Simulation summary

Formula; Symmetry; System; Functional; Remark; Isotropic hyperfine parameter a for ¹⁷O [MHz]; Anisotropic ¹⁷O hyperfine coupling constant b (A∥ = a + 2b) [MHz]
α-quartz SiO2; P3221; As on Si's site next to N on O's site, charge +1, spin 1/2, about C1 symmetry, nucleus: O with 1 Si at 1.67 Å and 1 As at 1.68 Å, 2.75 Å from the atom with the most spin; r2SCAN on HSE06 geometries; in a test radical the isotropic part was over 25% off the all-electron value; -10.9; -5.87